Calculations on zirconium carbide (Zr$_6$C$_5$) [C2/m] with r²SCAN yield an unscreened plasma energy of the conduction electrons of 3.53 eV, a minimum unscreened ħω_p over polarizations of 3.20 eV, a lowest volume plasmon energy E$_p$ of 19.64 eV, a solar-weighted absorptance of an optically thick sample of 54 %, a visible light transmittance of a 10 nm film of 29 % and a spectral extent of optical hyperbolicity of 0.00 eV.

Calculations on the La-Cu-Al compound La$_4$CuAl [P2$_1$/m] with r²SCAN yield an unscreened plasma energy of the conduction electrons of 2.31 eV, a minimum unscreened ħω_p over polarizations of 2.20 eV, a lowest volume plasmon energy E$_p$ of 11.33 eV, a −Re(ε)/Im(ε) at a wavelength of 633 nm of 0.45, a solar-weighted absorptance of an optically thick sample of 35 % and a visible light transmittance of a 10 nm film of 21 %.

Calculations on SrCoSi2 [Cmcm] with r²SCAN yield an unscreened plasma energy of the conduction electrons of 3.76 eV, a minimum unscreened ħω_p over polarizations of 2.84 eV, a lowest volume plasmon energy E$_p$ of 14.78 eV, a −Re(ε)/Im(ε) at a wavelength of 633 nm of 0.04, a solar-weighted absorptance of an optically thick sample of 50 % and a visible light transmittance of a 10 nm film of 44 %.

With r²SCAN, we obtain for Y2AgAu3Zn4 [P-4m2] an unscreened plasma energy of the conduction electrons of 5.50 eV, a minimum unscreened ħω_p over polarizations of 4.25 eV, a lowest volume plasmon energy E$_p$ of 10.64 eV, a −Re(ε)/Im(ε) at a wavelength of 633 nm of 1.6, a solar-weighted absorptance of an optically thick sample of 27 % and a visible light transmittance of a 10 nm film of 44 %.

Calculations on the La-Rh-Sn compound La$_3$Rh$_3$Sn [Cmcm] with r²SCAN yield an unscreened plasma energy of the conduction electrons of 2.96 eV, a minimum unscreened ħω_p over polarizations of 2.26 eV, a lowest volume plasmon energy E$_p$ of 11.63 eV, a solar-weighted absorptance of an optically thick sample of 45 %, a visible light transmittance of a 10 nm film of 25 % and a spectral extent of optical hyperbolicity of 0.00 eV.

Calculations on Pd$_6$Ca$_2$SiP [Pmmn] with r²SCAN yield an unscreened plasma energy of the conduction electrons of 3.12 eV, a minimum unscreened ħω_p over polarizations of 2.74 eV, a lowest volume plasmon energy E$_p$ of 10.70 eV, a solar-weighted absorptance of an optically thick sample of 46 %, a visible light transmittance of a 10 nm film of 33 % and a spectral extent of optical hyperbolicity of 0.00 eV.

With r²SCAN, we obtain for the La-Pt-Sn compound LaPtSn$_3$ [P2$_1$/m] an unscreened plasma energy of the conduction electrons of 3.69 eV, a minimum unscreened ħω_p over polarizations of 2.59 eV, a lowest volume plasmon energy E$_p$ of 12.73 eV, a −Re(ε)/Im(ε) at a wavelength of 633 nm of 0.01, a solar-weighted absorptance of an optically thick sample of 40 % and a visible light transmittance of a 10 nm film of 16 %.

With r²SCAN, we obtain for TiRhZn2 [F-43m] an unscreened plasma energy of the conduction electrons of 4.10 eV, a lowest volume plasmon energy E$_p$ of 14.31 eV, a solar-weighted absorptance of an optically thick sample of 45 %, a visible light transmittance of a 10 nm film of 19 % and an avg. Im ε$_{inter}$ for λ from 800 to 2500 nm of 18.

Calculations on MgTaB4 [P6/mmm] with r²SCAN yield an unscreened plasma energy of the conduction electrons of 5.70 eV, a minimum unscreened ħω_p over polarizations of 5.08 eV, a lowest volume plasmon energy E$_p$ of 6.03 eV, a threshold photon energy ħω_ib for interband absorption of 0.58 eV, a solar-weighted absorptance of an optically thick sample of 48 % and a visible light transmittance of a 10 nm film of 29 %.

Calculations on the Y-Mg-Ir compound Y$_4$Mg$_3$Ir$_2$ [P2/m] with r²SCAN yield an unscreened plasma energy of the conduction electrons of 3.23 eV, a minimum unscreened ħω_p over polarizations of 3.03 eV, a lowest volume plasmon energy E$_p$ of 12.70 eV, a −Re(ε)/Im(ε) at a wavelength of 633 nm of 0.25, a solar-weighted absorptance of an optically thick sample of 40 % and a visible light transmittance of a 10 nm film of 29 %.

With r²SCAN, we obtain for the Nb-Ir-Ga compound Nb$_2$IrGa [Pmmm] an unscreened plasma energy of the conduction electrons of 5.74 eV, a minimum unscreened ħω_p over polarizations of 5.19 eV, a lowest volume plasmon energy E$_p$ of 19.47 eV, a solar-weighted absorptance of an optically thick sample of 41 %, a visible light transmittance of a 10 nm film of 20 % and a spectral extent of optical hyperbolicity of 0.00 eV.

With r²SCAN, we obtain for the Tm-Cu-Sn compound TmCuSn [P6$_3$/mmc] an unscreened plasma energy of the conduction electrons of 3.47 eV, a minimum unscreened ħω_p over polarizations of 2.43 eV, a lowest volume plasmon energy E$_p$ of 14.19 eV, a −Re(ε)/Im(ε) at a wavelength of 633 nm of 0.33, a solar-weighted absorptance of an optically thick sample of 46 % and a visible light transmittance of a 10 nm film of 36 %.

Calculations on Zr2Cr4Si5 [Ibam] with r²SCAN yield an unscreened plasma energy of the conduction electrons of 1.66 eV, a minimum unscreened ħω_p over polarizations of 1.07 eV, a lowest volume plasmon energy E$_p$ of 19.86 eV, a solar-weighted absorptance of an optically thick sample of 47 %, a visible light transmittance of a 10 nm film of 23 % and a spectral extent of optical hyperbolicity of 0.00 eV.

Calculations on Y2Pd9Sn [P4/mmm] with r²SCAN yield an unscreened plasma energy of the conduction electrons of 3.58 eV, a minimum unscreened ħω_p over polarizations of 3.17 eV, a solar-weighted absorptance of an optically thick sample of 45 %, a visible light transmittance of a 10 nm film of 20 %, a spectral extent of optical hyperbolicity of 0.00 eV and an avg. Im ε$_{inter}$ for λ from 800 to 2500 nm of 27.

With r²SCAN, we obtain for the La-Ti-Ir-Ga compound La$_2$TiIr$_4$Ga$_3$ [P$\bar{4}$m2] an unscreened plasma energy of the conduction electrons of 2.67 eV, a minimum unscreened ħω_p over polarizations of 1.97 eV, a lowest volume plasmon energy E$_p$ of 13.99 eV, a solar-weighted absorptance of an optically thick sample of 46 %, a visible light transmittance of a 10 nm film of 22 % and a spectral extent of optical hyperbolicity of 0.00 eV.

Calculations on the Ba-Mg-Zn compound Ba$_3$Mg$_7$Zn$_4$ [C2/m] with r²SCAN yield an unscreened plasma energy of the conduction electrons of 2.87 eV, a minimum unscreened ħω_p over polarizations of 2.37 eV, a lowest volume plasmon energy E$_p$ of 10.03 eV, a −Re(ε)/Im(ε) at a wavelength of 633 nm of 0.86, a solar-weighted absorptance of an optically thick sample of 31 % and a visible light transmittance of a 10 nm film of 32 %.

With r²SCAN, we obtain for Pt5SiAs [P4/mmm] an unscreened plasma energy of the conduction electrons of 3.63 eV, a minimum unscreened ħω_p over polarizations of 3.25 eV, a lowest volume plasmon energy E$_p$ of 17.32 eV, a solar-weighted absorptance of an optically thick sample of 37 %, a visible light transmittance of a 10 nm film of 12 % and a spectral extent of optical hyperbolicity of 0.00 eV.

With r²SCAN, we obtain for the Fe-Ni-Zn compound Fe$_2$Ni$_9$Zn [P4/mmm] an unscreened plasma energy of the conduction electrons of 5.75 eV, a minimum unscreened ħω_p over polarizations of 5.65 eV, a lowest volume plasmon energy E$_p$ of 11.29 eV, a −Re(ε)/Im(ε) at a wavelength of 633 nm of 0.49, a solar-weighted absorptance of an optically thick sample of 31 % and a visible light transmittance of a 10 nm film of 16 %.

With r²SCAN, we obtain for the Sc-Pt-Ga compound Sc$_2$Pt$_5$Ga [Pbam] an unscreened plasma energy of the conduction electrons of 2.93 eV, a minimum unscreened ħω_p over polarizations of 2.80 eV, a lowest volume plasmon energy E$_p$ of 12.66 eV, a solar-weighted absorptance of an optically thick sample of 44 %, a visible light transmittance of a 10 nm film of 12 % and a spectral extent of optical hyperbolicity of 0.00 eV.

Calculations on the Hf-Cu-Zn compound HfCuZn$_2$ [F$\bar{4}$3m] with r²SCAN yield an unscreened plasma energy of the conduction electrons of 5.74 eV, a lowest volume plasmon energy E$_p$ of 14.27 eV, a threshold photon energy ħω_ib for interband absorption of 0.47 eV, a −Re(ε)/Im(ε) at a wavelength of 633 nm of 0.09, a solar-weighted absorptance of an optically thick sample of 46 % and a visible light transmittance of a 10 nm film of 29 %.

With r²SCAN, we obtain for molybdenum iron phosphide (MoFeP$_2$) [P6$_3$/mmc] an unscreened plasma energy of the conduction electrons of 3.18 eV, a minimum unscreened ħω_p over polarizations of 2.03 eV, a lowest volume plasmon energy E$_p$ of 22.39 eV, a solar-weighted absorptance of an optically thick sample of 51 %, a visible light transmittance of a 10 nm film of 27 % and a spectral extent of optical hyperbolicity of 0.00 eV.

Calculations on MnRuRhGa [F-43m] with r²SCAN yield an unscreened plasma energy of the conduction electrons of 3.52 eV, a lowest volume plasmon energy E$_p$ of 17.09 eV, a solar-weighted absorptance of an optically thick sample of 44 %, a visible light transmittance of a 10 nm film of 20 % and an avg. Im ε$_{inter}$ for λ from 800 to 2500 nm of 33.

With r²SCAN, we obtain for silver cobalt telluride (AgCo$_2$Te$_4$) [Fd$\bar{3}$m] an unscreened plasma energy of the conduction electrons of 2.97 eV, a lowest volume plasmon energy E$_p$ of 17.35 eV, a solar-weighted absorptance of an optically thick sample of 53 %, a visible light transmittance of a 10 nm film of 33 % and an avg. Im ε$_{inter}$ for λ from 800 to 2500 nm of 19.

With r²SCAN, we obtain for strontium palladium phosphide (SrPdP) [I4$_1$md] an unscreened plasma energy of the conduction electrons of 3.87 eV, a minimum unscreened ħω_p over polarizations of 3.51 eV, a lowest volume plasmon energy E$_p$ of 13.84 eV, a solar-weighted absorptance of an optically thick sample of 54 %, a visible light transmittance of a 10 nm film of 42 % and a spectral extent of optical hyperbolicity of 0.00 eV.

With r²SCAN, we obtain for Cu3Ti4O12 [Im-3] an unscreened plasma energy of the conduction electrons of 1.73 eV, a lowest volume plasmon energy E$_p$ of 0.59 eV, a threshold photon energy ħω_ib for interband absorption of 1.16 eV, a width of the transparency window above the plasmon of 0.58 eV, a solar-weighted absorptance of an optically thick sample of 74 % and a visible light transmittance of a 10 nm film of 56 %.

With r²SCAN, we obtain for Pt2AuIn [Pmmm] an unscreened plasma energy of the conduction electrons of 6.34 eV, a minimum unscreened ħω_p over polarizations of 5.18 eV, a −Re(ε)/Im(ε) at a wavelength of 633 nm of 0.29, a solar-weighted absorptance of an optically thick sample of 37 %, a visible light transmittance of a 10 nm film of 28 % and a spectral extent of optical hyperbolicity of 0.00 eV.

Calculations on the Ca-Mg-Pd compound Ca$_2$MgPd$_2$ [C2/c] with r²SCAN yield an unscreened plasma energy of the conduction electrons of 4.12 eV, a minimum unscreened ħω_p over polarizations of 3.59 eV, a lowest volume plasmon energy E$_p$ of 8.23 eV, a −Re(ε)/Im(ε) at a wavelength of 633 nm of 1.1, a solar-weighted absorptance of an optically thick sample of 35 % and a visible light transmittance of a 10 nm film of 47 %.

With r²SCAN, we obtain for Y2SnSi [Amm2] an unscreened plasma energy of the conduction electrons of 3.65 eV, a minimum unscreened ħω_p over polarizations of 1.88 eV, a lowest volume plasmon energy E$_p$ of 14.22 eV, a solar-weighted absorptance of an optically thick sample of 52 %, a visible light transmittance of a 10 nm film of 31 % and a spectral extent of optical hyperbolicity of 0.41 eV.

With r²SCAN, we obtain for MnPd2Cu [I4/mmm] an unscreened plasma energy of the conduction electrons of 5.11 eV, a minimum unscreened ħω_p over polarizations of 4.99 eV, a −Re(ε)/Im(ε) at a wavelength of 633 nm of 0.02, a solar-weighted absorptance of an optically thick sample of 39 %, a visible light transmittance of a 10 nm film of 15 % and a spectral extent of optical hyperbolicity of 0.00 eV.

With r²SCAN, we obtain for palladium platinum silicide (PdPt$_3$Si$_4$) [Pm] an unscreened plasma energy of the conduction electrons of 4.81 eV, a minimum unscreened ħω_p over polarizations of 4.26 eV, a lowest volume plasmon energy E$_p$ of 20.23 eV, a solar-weighted absorptance of an optically thick sample of 50 %, a visible light transmittance of a 10 nm film of 30 % and a spectral extent of optical hyperbolicity of 0.00 eV.

Calculations on the Pd-In-Ga compound PdInGa [Pnma] with r²SCAN yield an unscreened plasma energy of the conduction electrons of 5.60 eV, a minimum unscreened ħω_p over polarizations of 4.55 eV, a lowest volume plasmon energy E$_p$ of 13.22 eV, a −Re(ε)/Im(ε) at a wavelength of 633 nm of 0.64, a solar-weighted absorptance of an optically thick sample of 28 % and a visible light transmittance of a 10 nm film of 24 %.

With r2SCAN+rVV10, we obtain for Ac4RhPtBr2 [P2/m] an unscreened plasma energy of the conduction electrons of 2.71 eV, a minimum unscreened ħω_p over polarizations of 0.96 eV, a lowest volume plasmon energy E$_p$ of 11.72 eV, a solar-weighted absorptance of an optically thick sample of 56 %, a visible light transmittance of a 10 nm film of 52 % and a spectral extent of optical hyperbolicity of 0.00 eV.